| Compound | Symmetry | Case | Theory | Remark | Result |
|---|---|---|---|---|---|
| the reaction CH3OH* → CH2OH* + H* on Ru(0001) precovered with 2.9 tmm per nm² | - | 1.02 nm² cell, tmm: trimethylenemethane | optB88-vdW//rev-vdW-DF2 | not checked against measurements | reaction energy relative to isolated adsorbed species, without coadsorbate interactions 0.39 eV |
| free-standing (112) slab of tetragonal (P42/nmc) ZrO2 with 8 cation layers | - | planes indexed using lattice constants 3.6, 3.6, 5.2 Å, after adsorption of 3 H2O on each face of the 37 Å² cell | one-shot HSE06 on r²SCAN+rVV10 orbitals and geometries | not checked against measurements; the bare film is only metastable; it may have no barrier to the lower form; some molecules are loosely bound and turn easily; sensitive to the arrangement of H; only metastable | IP − IP_bare (each from the bulk valence band edge and averaged over both faces) 0.14 eV |
| zircon-type hafnium orthosilicate | - | antisite Si on the Hf sublattice adjacent to the H interstitial, charge +2, spin 1/2, about C1 symmetry, nucleus: O with 1 Si at 1.61 Å and 2 Hf at 2.11 to 2.26 Å, 2.61 Å from the atom with the most spin | r²SCAN on HSE06 geometries | - | C_Q(¹⁷O) -1.87 MHz; ∫(ρ↑ − ρ↓) dV over the atom's Voronoi cell 0.059 electrons |
| dinickel silicide | Pnma, #62 | In diffusion by exchange with a vacancy, substitutional on the Ni site, paired with a Ni vacancy, b < a < c setting, chemical potentials limited by the elemental phases or spontaneous vacancy formation, competing compounds neglected | PBEsol on r²SCAN geometries | the same calculation in r2SCAN missed its lab check; diffusion in real samples may be far faster | diffusion activation energy at the equilibrium vacancy concentration under Ni-rich conditions 2.37 eV; diffusion activation energy at the equilibrium vacancy concentration under Si-rich conditions 1.43 eV |
| Al,Ta-codoped polar orthorhombic Hf0.5Zr0.5O2 (Pca2₁) with 6.25% Al and 6.25% Ta on the cation sites | - | coherently strained (001) film, 0% biaxial, disorder represented by one Hf14Zr14Al2Ta2O64 quasirandom cell, single ferroelectric domain, 1-axis long, 3-axis parallel to the fluorite-referenced polarization | LDA | not checked against measurements | elastic constant C44 87 GPa; elastic constant C55 86 GPa; elastic constant C66 125 GPa |
| amorphous Ga2O3 | - | O atom (bonded to 3 Ga; 2.87 Å from the defect) at interstitial H (charge -1; as a hydroxyl; nearest metals Ga at 2.4 Å, Ga at 2.5 Å, Ga at 2.7 Å, Ga at 2.7 Å and Ga at 2.8 Å) | r²SCAN | such values missed their lab check; a learned potential made the glass; metals trap two of the electrons | ¹⁷O quadrupolar coupling constant C_Q 3.95 MHz; EFG tensor asymmetry 0.34 |
| substitutional indium (In_Hf) near the interface in an amorphous HfO2-on-InGa3Zn2O8 stack, both layers amorphous | - | site in the amorphous HfO2 film, 1.4 Å off interface 2, CN = 6 (O) | HSE06 | one site in one model; involves a charge at which the stack's own anions bond to each other; not converged with the cell's size; this method missed its lab check | effective electron correlation energy, U_eff, of the defect in charge state 0 -0.43 eV |
| amorphous SiO2 with 1.4 free OH per nm² | - | reaction Si(CF3COO)4* + 4 H* (on O) → Si vacancy holding 4 H + Si(CF3COO)4(g) at a top Si atom (originally bonded to 4 O), 1.45 nm² cell | rev-vdW-DF2//r²SCAN+rVV10 | not checked against measurements; a state is an ion pair, not a neutral adsorbed molecule; a state may be metastable; another Si also takes a fifth neighbour, which the equation doesn't show; crowded by its periodic images; one patch of a glass that a learned potential made; the site is in a strained three-membered ring; the surface is metastable, as it has a lower form | E_des(etch product) 1.73 eV |
| GaN(000-1):H | - | reaction SiH2(g) + H* → SiH3* (insertion in a surface bond) at a surface N atom, fractional H surface coverage 0.75, slab supercell with 1.05 nm² surface area per side | HSE06-D3(BJ)//r²SCAN+rVV10 | not checked against measurements; a structure isn't fully relaxed | adsorption energy prior to reaction, negative for binding -2.97 eV; energy change on going from the separated reactants to the product -3.25 eV |
| Nb2O5 glass | - | one Kr atom | rev-vdW-DF2 on r²SCAN+rVV10 geometries | not checked against measurements; a learned potential made the glass; in some cells one of the path's saddles is unconfirmed, so the barrier may be too low, or the gas only turns or shifts at the saddle | median E_a for permeation (highest transition state on the easiest route through the glass vs. the free gas, n = 5 cells) 2.64 eV; energy barrier for diffusion along the easiest path through the glass (highest point minus lowest-energy site, median of 5 supercells) 2.39 eV |
| α-quartz germania | - | Sc dopant on a Ge site, growth conditions chosen to minimise the dopant's formation energy, chemical potentials of -8.32 eV (Sc) and -3.08 eV (Ge) referenced to the elements | r²SCAN with HSE06 band edges | not converged with the cell's size; not checked against measurements | charge-state +3 formation energy (E_F at the VB maximum) -0.64 eV; charge-state +2 formation energy (E_F at the VB maximum) 1.12 eV |
| reaction Sc(Me-amd)3* → Sc(CH3NC(CH3)NCH2)(Me-amd)2* + H* on Al/Sc-terminated Al3Sc(111) precovered with 3.4 C2H5 per nm² | - | 2.03 nm² cell, Me-amd: N,N'-dimethylacetamidinate | optB88-vdW//rev-vdW-DF2 | the same calculation in rev-vdW-DF2 missed its lab check on clean surfaces' barriers | activation barrier relative to the adsorbed reactant 1.07 eV; apparent activation barrier, referenced to the gas-phase reactant -0.78 eV; difference in gas-referenced transition-state energy between the covered and clean surfaces (covered − clean) 1.03 eV |